Computed values

[HSE06] Au2BaGaGe (P4/nmm, no. 129), (100) face, 6.9 Å thick film (remark: doubtful: it includes the strain energy of another functional's geometry): specific surface energy = 0.73 J/m^2
[r2SCAN] GeS2 (Fdd2, no. 43), (100) face, 9.2 Å thick film: specific surface energy = 0.46 J/m^2